InGaZnO4 quenched into the amorphous state at 3 K ps⁻¹, Zn atom (bonded to 4 O at 1.88 to 2.36 Å), defect-free, melt-quenched sample 3 by LAK on r²SCAN geometries (remark: such values missed their lab check; a learned potential made the glass) → ⁶⁷Zn quadrupole coupling constant (C_Q) 40.0 MHz
amorphous indium zinc oxide with an atomic In:Zn ratio of 5:1, Zn atom (bonded to 4 O at 1.93 to 2.04 Å), defect-free, melt-quenched sample 1 by r²SCAN with semicore states (remark: such values missed their lab check; a learned potential made the glass; the sign means little, as η is near 1) → ⁶⁷Zn quadrupole coupling constant (C_Q) 24.4 MHz
amorphous InGaZnO_x (In/Ga/Zn molar ratio 3/1/2), Zn atom (bonded to 4 O; 3.97 Å from the defect) at an O vacancy (charge 0; the missing O was bonded to 3 In and 1 Zn; nearest metals Zn at 1.5 Å, In at 2.0 Å, In at 2.4 Å, In at 2.7 Å and In at 3.4 Å) by HSE06 on r²SCAN geometries (remark: such values missed their lab check; a learned potential made the glass; includes a lasting rearrangement of the glass) → ⁶⁷Zn quadrupole coupling constant (C_Q) 24.8 MHz
amorphous indium zinc oxide with an atomic In:Zn ratio of 1:2, Zn atom (bonded to 5 O; 3.74 Å from the defect) at an O vacancy holding one H (charge +1; as H on metal; the missing O was bonded to 2 In and 2 Zn; nearest metals Zn at 1.9 Å, In at 2.1 Å, In at 2.3 Å, Zn at 2.9 Å and Zn at 3.5 Å) by HSE06 on r²SCAN geometries (remark: such values missed their lab check; a learned potential made the glass) → ⁶⁷Zn quadrupole coupling constant (C_Q) 20.8 MHz
amorphous InGaZnO_x (In/Ga/Zn molar ratio 5/1/6), Zn atom (bonded to 4 O; to 5 O without the defect; 3.66 Å from the defect) at an O vacancy holding two H (charge +2; as one H on metal and a hydroxyl; the missing O was bonded to 1 In and 3 Zn; nearest metals Zn at 1.8 Å, In at 2.0 Å, Zn at 2.4 Å, Zn at 2.4 Å and In at 3.6 Å) by r2SCAN meta-GGA (remark: such values missed their lab check; a learned potential made the glass; includes a lasting rearrangement of the glass) → ⁶⁷Zn quadrupole coupling constant (C_Q) -17.7 MHz, EFG asymmetry parameter η 0.84
amorphous In-Ga-Zn oxide (In:Ga:Zn = 1:3:2), Zn atom (with a share of the trapped electrons; neighbours O at 1.92, 1.92 and 1.98 Å; nearest metal Ga at 2.51 Å; 4.36 Å from the defect) at an O vacancy holding one H (charge -1; as H on metal; the missing O was bonded to 2 In, 1 Ga and 1 Zn; nearest metals In at 2.0 Å, In at 2.2 Å, Ga at 2.2 Å, Zn at 2.3 Å and Ga at 3.5 Å) by r2SCAN meta-GGA (remark: such values missed their lab check; a learned potential made the glass; metals trap two of the electrons, and in HSE06 such forms are almost never as stable as charge +1) → ⁶⁷Zn quadrupole coupling constant (C_Q) -13.3 MHz, EFG asymmetry parameter η 0.14
amorphous In-Ga-Zn oxide (In:Ga:Zn = 3:2:1), Zn atom (bonded to 5 O; 3.88 Å from the defect) at an O vacancy holding one H (charge +1; as H on metal; the missing O was bonded to 3 In and 1 Ga; nearest metals In at 1.9 Å, In at 2.2 Å, In at 2.6 Å, Ga at 2.7 Å and In at 3.8 Å) by LAK on r²SCAN geometries (remark: such values missed their lab check; a learned potential made the glass) → ⁶⁷Zn quadrupole coupling constant (C_Q) -23.1 MHz
amorphous In-Zn oxide (In:Zn = 1:5), Zn atom (bonded to 4 O; 2.94 Å from the defect) at an O vacancy (charge +2; the missing O was bonded to 4 Zn; nearest metals Zn at 1.9 Å, Zn at 2.0 Å, Zn at 2.1 Å, Zn at 2.5 Å and Zn at 2.9 Å) by r2SCAN meta-GGA (remark: such values missed their lab check; a learned potential made the glass) → ⁶⁷Zn quadrupole coupling constant (C_Q) 17.3 MHz, EFG asymmetry parameter η 0.38
amorphous InGaZnO_x (In/Ga/Zn molar ratio 1/1/2), Zn atom (bonded to 4 O; to 5 O without the defect; 2.32 Å from the defect) at interstitial H (charge +1; as a hydroxyl; nearest metals Zn at 2.3 Å, Zn at 2.6 Å, Zn at 2.6 Å, In at 2.7 Å and In at 2.8 Å) by LAK on r²SCAN geometries (remark: such values missed their lab check; a learned potential made the glass; the sign means little, as η is near 1) → ⁶⁷Zn quadrupole coupling constant (C_Q) -31.1 MHz
amorphous indium zinc oxide with an atomic In:Zn ratio of 1:3, Zn atom (bonded to 4 O at 1.93 to 1.98 Å) (the higher in coupling of 2 such), defect-free, melt-quenched sample 2 by HSE06 on r²SCAN geometries (remark: such values missed their lab check; a learned potential made the glass) → ⁶⁷Zn quadrupole coupling constant (C_Q) 8.4 MHz
amorphous InGaZnO_x (In/Ga/Zn molar ratio 4/1/1), Zn atom (bonded to 4 O; 3.36 Å from the defect) at interstitial H (charge -1; as H on metal; nearest metals In at 1.9 Å, In at 2.1 Å, In at 2.9 Å, In at 3.0 Å and Zn at 3.4 Å) by HSE06 on r²SCAN geometries (remark: such values missed their lab check; a learned potential made the glass; usually not the lowest form at this charge) → ⁶⁷Zn quadrupole coupling constant (C_Q) 32.5 MHz
amorphous In-Zn oxide (In:Zn = 1:1), Zn atom (bonded to 4 O at 1.93 to 2.04 Å), defect-free, quenched sample 3 by LAK on r²SCAN geometries (remark: such values missed their lab check; a learned potential made the glass) → ⁶⁷Zn quadrupole coupling constant (C_Q) -16.4 MHz